{"formula": "diamond (C)", "case": "Sn(C)–C(i) complex, charge -2, Cs symmetry, local vibrational mode: the 6th highest of 6 found about its light atoms, mostly of atoms other than the defect's C", "xc": "DFT (r2SCAN)", "remark": "the defect has a further local mode, which wasn't calculated", "proportion of the vibrational mode's kinetic energy localised on one carbon atom 1.38 Å from the defect's carbon": 0.17, "largest single-atom fractional contribution to the kinetic energy of the mode among 6 nearby carbon atoms": 0.16, "fraction of the mode's kinetic energy on a nearby C atom (2nd largest contribution among 6 such atoms)": 0.14, "proportion of the vibrational mode's kinetic energy localised on one carbon atom 1.32 Å from the defect's carbon": 0.10, "proportion of the vibrational mode's kinetic energy localised on one carbon atom 1.37 Å from the defect's carbon": 0.08, "fractional contribution of a nearby carbon atom to the kinetic energy of the mode (3rd highest of 6 such contributions)": 0.04}
{"formula": "first transition state in the aqueous cleavage of the Sn-O bond of Sn(OH)3-OIn(OH)2(H2O) (a cluster model of an oxide of In, Ga, Zn or Sn, such as IGZO or ITO) by F⁻", "case": "3 further explicit waters, etchant at 1 mol/L, a path on which the metal first binds the new group; at this point: Sn-F forms", "xc": "B3LYP-D4/C-PCM", "imaginary frequency magnitude [1/cm]": 57, "angle between the forming bond and the leaving-group bond [deg]": 73}
{"formula": "amorphous oxide with a metal composition of In:Ga:Zn = 1:3:2", "case": "Ga atom (bonded to 4 O; 3.57 Å from the defect) at interstitial H (charge +1; as a hydroxyl; nearest metals Ga at 2.4 Å, Zn at 2.6 Å, In at 3.0 Å, Ga at 3.1 Å and Zn at 3.3 Å)", "xc": "LAK on r²SCAN geometries", "remark": "such values missed their lab check; a learned potential made the glass", "⁷¹Ga C_Q [MHz]": -20.6}
{"formula": "non-crystalline In-Zn oxide of metal composition In:Zn = 1:3", "case": "O atom (bonded to 2 In and 2 Zn; 3.90 Å from the defect) (the higher in coupling of 2 such) at an O vacancy with one H 4.1 Å away (charge -1; as H on metal; the missing O was bonded to 1 In and 3 Zn; the metals nearest to the vacant site are In at 1.4 Å, Zn at 1.8 Å, Zn at 2.1 Å, Zn at 2.7 Å and Zn at 3.3 Å)", "xc": "DFT (r2SCAN)", "remark": "such values missed their lab check; a learned potential made the glass; it may ionize in a larger cell; metals trap two of the electrons, and in HSE06 such forms are almost never as stable as charge +1", "¹⁷O quadrupolar coupling constant C_Q [MHz]": 2.05, "quadrupole asymmetry parameter η": 0.65}
{"formula": "gas-phase reaction Hf(CH3O)(MeCp)2(CH3) + SiH3NHSiH3 → Hf(N(SiH3)2)(CH3O)(MeCp)2 + CH4", "case": "second reactant: a molecular model of an imide bridge; surface modeled: silicon nitride", "xc": "transition-state theory with Eckart tunneling on r²SCAN-D4//ωB97X-D3(BJ)", "remark": "not checked against measurements", "log₁₀ of the second-order rate constant (cm³ molecule⁻¹ s⁻¹) in the infinite-pressure limit at 100 °C": -26.8, "log₁₀ of the second-order rate constant (cm³ molecule⁻¹ s⁻¹) in the infinite-pressure limit at 200 °C": -24.8, "log₁₀ of the second-order rate constant (cm³ molecule⁻¹ s⁻¹) in the infinite-pressure limit at 300 °C": -23.4, "log₁₀ of the second-order rate constant (cm³ molecule⁻¹ s⁻¹) in the infinite-pressure limit at 400 °C": -22.3}
{"formula": "amorphous In-Ga-Zn oxide (In:Ga:Zn = 1:3:6)", "case": "O atom (bonded to 1 In, 1 Ga and 2 Zn; 3.72 Å from the defect) at interstitial H (charge -1; as a hydroxyl; nearest metals Zn at 2.3 Å, Zn at 2.5 Å, Ga at 2.6 Å, Ga at 2.6 Å and Zn at 2.7 Å)", "xc": "LAK on r²SCAN geometries", "remark": "such values missed their lab check; a learned potential made the glass; it may ionize in a larger cell; metals trap two of the electrons, and in HSE06 such forms are almost never as stable as charge +1", "¹⁷O quadrupolar coupling constant C_Q [MHz]": 2.27}
{"formula": "hydrogen interstitial (H_i) in a-In-Ga-Zn-O with In:Ga:Zn = 1:1:2", "case": "162-atom sample no. 8", "xc": "DD-PBE0 + transition-state theory with r²SCAN prefactors", "remark": "a learned potential made the glass; the activation energy is too high, to judge by measurements", "common logarithm of the defect's effective diffusion coefficient in cm² s⁻¹, 100 °C, E_F = E_C, trapping at charge -1 included": -16.9, "common logarithm of the defect's effective diffusion coefficient in cm² s⁻¹, 200 °C, E_F = E_C, trapping at charge -1 included": -13.6, "common logarithm of the defect's effective diffusion coefficient in cm² s⁻¹, 300 °C, E_F = E_C, trapping at charge -1 included": -11.5, "common logarithm of the defect's effective diffusion coefficient in cm² s⁻¹, 400 °C, E_F = E_C, trapping at charge -1 included": -10.0}
{"formula": "HfSiO4", "sg": "I41/amd", "case": "P on Si's site next to a vacancy of Si, charge -3, C1 symmetry, atom: the defect's P, with 4 O as neighbours", "xc": "DFT (r2SCAN)", "remark": "the structure may be metastable in r2SCAN", "on-site force constant along the stiffest axis (all other atoms fixed) [eV/Å²]": 76.7, "middle eigenvalue of the on-site force-constant matrix with all other atoms held fixed [eV/Å²]": 59.1, "on-site IFC (softest axis, other atoms fixed) [eV/Å²]": 56.9}
{"formula": "an intermediate of the gas-phase silylation IrCl(CO)3 + SiHCl3 → Ir(SiCl3)(CO)3 + HCl", "case": "singlet, whose only reacting bonds are the old Ir-Cl and the new Ir-Si", "xc": "ωB97X-D3(BJ)", "separation of the hydrogen and chlorine atoms between which the reaction forms a bond [Å]": 2.92, "MBO(H–Cl) for the bond formed during the reaction": 0.00}
{"formula": "CO2 adsorbed on Ru(10-15) precovered with 8.9 CO per nm²", "case": "1.35 nm² cell", "xc": "RPBE//rev-vdW-DF2", "remark": "the same calculation in rev-vdW-DF2 missed its lab check on clean surfaces; the layer rearranges into a higher form than its reference, and a lower one may exist; the search may have missed a lower arrangement of the layer", "adsorption energy E_ads (negative = bound) [eV]": 1.02, "adsorption energy penalty vs. the clean surface (positive = weaker binding) [eV]": 1.21}
{"formula": "junction of (110)-oriented bcc V with (111)-oriented fcc Ir", "case": "listed from the bottom up, matched at 15:14 surface cells, strained by up to 1.8%, close-packed rows parallel", "xc": "PBEsol + Landauer transport", "remark": "the same calculation in r2SCAN missed its lab check; an idealized interface; its magnetic state is unsure", "specific resistance of the spin-up channel [fΩ m²]": 1.38, "RA_↓ [fΩ m²]": 1.38}
{"formula": "amorphous oxide with a metal composition of In:Ga:Zn = 4:1:1", "case": "Ga atom (bonded to 4 O; to 5 O without the defect; 2.17 Å from the defect) at an O vacancy (charge +2; the missing O was bonded to 2 In and 1 Ga; nearest metals Ga at 2.2 Å, In at 2.3 Å, In at 2.4 Å, Zn at 3.0 Å and In at 3.0 Å)", "xc": "HSE06 on r²SCAN geometries", "remark": "such values missed their lab check; a learned potential made the glass; includes a lasting rearrangement of the glass", "⁷¹Ga C_Q [MHz]": -12.5}
{"formula": "ZrSiO4", "sg": "I41/amd", "case": "V(O), charge +1, spin 1/2, about Cs symmetry, nucleus: Zr with 8 O at 2.11 to 2.29 Å, 3.66 Å from the atom with the most spin", "xc": "hybrid DFT (HSE06)", "remark": "this charge is never the stable one; the isotropic part is numerically unsure by about 3 MHz; the isotropic part lacks core polarization", "smallest-magnitude principal value of the ⁹¹Zr hyperfine tensor [MHz]": -13.0, "⁹¹Zr hyperfine interaction tensor eigenvalue of second-largest magnitude [MHz]": -13.1, "zirconium-91 principal hyperfine coupling (largest in magnitude) [MHz]": -19.6}
{"formula": "silanol-terminated SiO2 (α-cristobalite, (101) face) with 4.9 single ≡Si–OH sites per nm²", "case": "O atom (in C10H24N3O3W; bonded to O and C) of the adsorbed product of the step O-W(NtBu)2(NMe2)* + O3 → O-W(NtBu)2(NMeCH2-OOOH)* (earlier: W(NtBu)2(NMe2)2 binds at O-H and loses NMe2 as HNMe2), coverage 0.61 per nm²", "xc": "r²SCAN ΔSCF on r²SCAN+rVV10 geometries", "remark": "not checked against measurements; the product may have lower forms; less sure, as electrons probably drifted into a level that the hole pulls down", "chemical shift ΔE_b of the oxygen 1s binding energy relative to oxygen bonded to oxygen in O3 vapour [eV]": -2.39, "final-state contribution ΔE_final to the O 1s BE shift from O bonded to a neighboring O in gaseous O3 [eV]": -1.82}
{"formula": "reaction 3 WO2Cl2(g) + 4 CO(g) → W(s) + 2 WOCl3(g) + 4 CO2(g)", "xc": "ωB97M(2) with measured sublimation enthalpies", "remark": "the same calculation in ωB97M-V missed its lab check", "298 K reaction enthalpy [eV]": 0.15}
{"formula": "N_O defect near the interface between amorphous Al2O3 and the amorphous InGa3Zn2O8 beneath it", "case": "5.2 Å into the amorphous Al2O3 from interface 1, at a site bonded to 4 Al", "xc": "hybrid DFT (HSE06)", "remark": "one site in one model; a metastable level; includes a wider rearrangement of the stack; this method missed its lab check", "+3/+2 CTL referenced to the VBM of amorphous InGa3Zn2O8 [eV]": 1.88, "trap depth below the conduction band of amorphous InGa3Zn2O8, +3/+2 transition [eV]": 0.98, "+3/+2 CTL referenced to the VBM of amorphous Al2O3 [eV]": 1.53, "trap depth below the conduction band of amorphous Al2O3, +3/+2 transition [eV]": 3.91, "+2/0 CTL referenced to the VBM of amorphous InGa3Zn2O8 [eV]": 1.73}
{"formula": "MoC", "sg": "P-6m2", "case": "yttrium diffusing by the vacancy mechanism, on Mo's site, paired with a vacancy of Mo", "xc": "DFT (r2SCAN)", "remark": "this method missed its lab check", "activation energy for diffusion with a frozen-in vacancy concentration [eV]": 2.21}
{"formula": "bare (110)-oriented Mo", "case": "band of the antisymmetric C-H stretch of CH2 bonded to C and three Mo (one mode per cell) at the reacting site before the step Et* → CH2=CH2* + H* (earlier: Et is adsorbed alone), 1.1 nm² cell", "xc": "DFT (PBEsol)", "mean bond distance of the stretching bonds [Å]": 1.145}
{"formula": "bare Pd(111)", "case": "ordered monolayer of the carboxylic acid C7H6O2 (R-COOH → RCOO* + ½ H2, R = phenyl), 5.09 molecules per nm², 2 per cell", "xc": "rev-vdW-DF2", "remark": "this kind of calculation missed its lab check; r2SCAN+rVV10's magnetism here may be an artefact; such changes were mostly too negative; without spin, though the layer may be magnetic", "Φ_coated − Φ_uncoated [eV]": -1.64}
{"formula": "hydroxylated (0001) surface of α-Al2O3 with a bridging OH density of 15.3 nm⁻²", "case": "W atom (in a molecule with no bond to the surface; bonded to 4 N) of intact adsorbed W(NtBu)2(NMe2)2, coverage 0.73 per nm²", "xc": "HSE06 ΔSCF on r²SCAN+rVV10 geometries", "remark": "not checked against measurements; less sure for a transition metal in a compound", "core-level W 4f7/2 binding-energy shift (relative to W bonded to 4 N in gaseous W(NtBu)2(NMe2)2) [eV]": -0.60}
{"formula": "wurtzite AlN", "sg": "P63mc", "case": "Be on Al's site next to Mg on Al's site, charge -1, spin 1/2, about Cs symmetry, nucleus: Al with 4 N at 1.87 to 1.92 Å, 2.79 Å from the atom with the most spin", "xc": "r²SCAN on HSE06 geometries", "remark": "the isotropic part lacks core polarization", "a_iso(²⁷Al) [MHz]": 1.82, "b(²⁷Al) = (A_∥ − A_iso)/2 [MHz]": 0.38}
{"formula": "TiRu", "sg": "Pm-3m", "case": "chlorine trapped by the titanium vacancy, Cl next to 8 Ru and 5 Ti", "xc": "DFT (r2SCAN)", "remark": "rough, from a coarse k-mesh", "trace of the relaxation volume tensor [Å³]": 2.1}
{"formula": "m-HfO2(010) between Pt(111) electrodes", "case": "Hf atom (bonded to 5 O at 1.98 to 2.24 Å and 2 Pt at 3.03 to 3.06 Å; 3.6 Å from the defect's centre; 3.0 Å into the monoclinic HfO2(010) from the electrode's outer plane) at C on O's site (1.3 Å outside the electrode's outer plane) in a stack", "xc": "r²SCAN ΔSCF", "remark": "atoms' shifts narrowly missed their lab check; one small model of the interface; atoms move off their sites; the shift's zero is unsure by a few tenths of an eV; the frozen core made Hf's shifts 21% too large in test molecules", "BE(Hf 4f) − mean BE(Hf 4f in defect-free monoclinic HfO2(010), 3–5.5 Å from the metal) [eV]": -0.15}
{"formula": "an extra Ge atom in amorphous In2O3", "case": "charge +4, Fermi level at mid-gap, mean over cells' lowest sites", "xc": "r²SCAN+rVV10 on r²SCAN geometries", "remark": "not checked against measurements; a learned potential made the glass", "incorporation energy with respect to bulk Ge [eV]": -4.62, "solution energy (atomic Ge reference) [eV]": -8.67}
{"formula": "hexagonal La2O3", "sg": "P-3m1", "case": "Al(La)–H(i) complex, charge -1, atom: O with 1 Al at 1.79 Å and 3 La at 2.54 to 2.65 Å, 1.8 Å from the defect", "xc": "DFT (r2SCAN)", "O Bader charge q (ground state) [e]": -1.53, "defect-induced change in the Bader charge on oxygen [e]": -0.17}
{"formula": "rocksalt-structured GaN with substitutional Cr at a cation fraction of 8.33%", "case": "stress-free, one quasi-random Ga44Cr4N48 cell", "xc": "HSE06 on r²SCAN+rVV10 geometries", "remark": "not checked against measurements; an electronic state is unsure", "valence-band maximum relative to that of the wurtzite phase, aligned at the anions [eV]": -1.20, "shift of the conduction band minimum from its wurtzite-phase value, referenced to the anions [eV]": -1.00}
{"formula": "bare (100)-oriented Cu", "case": "band of the C-H stretch of CH3 bonded to N (2 modes per cell) at the reacting site after the step SiMe3(NMe2) → SiMe3* + NMe2*, 1.0 nm² cell", "xc": "DFT (PBEsol)", "remark": "not checked against measurements; the product may have lower forms", "infrared intensity I_⊥ (per cell, field perpendicular to the surface plane) [km/mol]": 42}
{"formula": "α-AlF3(01-12) with one extra AlF3 formula unit", "case": "reaction Al(CH3COO)* + 2 F* → AlF2(CH3COO)(g) at the added Al atom (originally bonded to 5 F), 1.92 nm² cell", "xc": "HSE06-D3(BJ)//r²SCAN+rVV10", "remark": "not checked against measurements; a state may be metastable", "energy required for desorption of the etch product [eV]": 3.20}
{"formula": "non-crystalline Ga-Zn oxide of metal composition Ga:Zn = 1:5", "case": "Ga atom (bonded to 4 O; 3.72 Å from the defect) at an O vacancy holding one H (charge +1; as H on metal; the missing O was bonded to 4 Zn; nearest metals Zn at 1.6 Å, Zn at 2.0 Å, Zn at 2.1 Å, Zn at 2.9 Å and Zn at 3.5 Å)", "xc": "HSE06 on r²SCAN geometries", "remark": "such values missed their lab check; a learned potential made the glass", "⁷¹Ga C_Q [MHz]": 8.1}
{"formula": "gas-phase silylation Pt(MeCp)(CH3)3 + Si2Cl6 → Pt(SiCl3)(MeCp)(CH3)2 + SiCl3CH3", "xc": "ωB97X-D3(BJ)", "d(Pt–Si) of the new bond in the first product [Å]": 2.25, "Mayer bond index for the Pt-Si bond formed in the first product": 0.96, "first product's Hirshfeld charge on platinum [e]": 0.40, "r(Si–C) for the bond formed in the second product [Å]": 1.84, "Si–C Mayer bond order in the second product (new bond)": 1.18, "Hirshfeld charge of the silicon atom in the second product [e]": 0.36}
{"formula": "ZrS2-supported SnSSe layer (S-Sn-Se bottom to top) under the AbC AcB → AbC BaC sliding transition", "case": "sites lettered from the bottom, anions in capitals, strained to a common lattice", "xc": "optB86b-vdW", "remark": "not checked against measurements", "unit-cell parameter [Å]": 3.700, "change in electrostatic potential difference across the slab (vacuum above minus vacuum below) [mV]": -68.2, "half the magnitude of the change in 2D out-of-plane polarization on switching [pC/m]": 0.302}
{"formula": "Si(001)-(2×1) surface covered with adsorbed chlorine", "case": "band of the Ge-Si stretch of Si bonded to three Cl and Ge (mixed with the symmetric Si-Cl stretch of Cl bonded to Si; skeletal bend at Si bonded to three Cl and Ge; one mode per cell) at the reacting site after the step SiCl2(g) + Cl* → SiCl3* (at a surface Ge atom next to Ge), 2.4 nm² cell", "xc": "DFT (PBEsol)", "remark": "the product may have lower forms", "mean bond distance of the stretching bonds [Å]": 2.395}